Calculated properties

1. V2Ni13(001) slab [P-1, No. 2], 12.3 Å thick film: HISS calculated electronic band gap 0.00 eV
2. UPt [R-3m], (11-20) surface, 5.7 Å film: DFT-r2SCAN DOS within ~0.2 eV of E_F 1.062 states/eV per atom, near-E_F spin polarization 41.72 %, maximum spin magnetic moment on a single atom 2.745 μ_B
3. TaSn3S7Se [P3m1, No. 156], Nb(Ta) defect, 1-in-4 replacement: HSE06+D3(BJ) DOS within ~0.4 eV of E_F 0.149 states/eV per atom
4. V6Cr7 [R-3m, No. 166], Mo(V) defect (15-fold site), 1-in-24 replacement: DFT-PBEsol ΔE_sub -0.07 eV